Calculated properties

At the level of a mean-field microkinetic model on rev-vdW-DF2 (worse than guessing on published processes), thermal (plasma-free) ALD of W on W(110), WCl6 + Al(CH3)3 chemistry (doses: 10 Pa for 2 s then 100 Pa for 10 s, with 5 s purges) (remark: this model missed its lab check; saturation is unsure, as dense layers rebuild the surface; no growth of W, with solid C favoured; that may be false, as this functional puts deposition too far uphill) shows a net growth per cycle (GPC) of W at 100 °C of 0.00 atoms/nm², a net growth per cycle (GPC) of W at 200 °C of 0.00 atoms/nm², a net growth per cycle (GPC) of W at 300 °C of 0.00 atoms/nm² and a net growth per cycle (GPC) of W at 400 °C of 0.00 atoms/nm².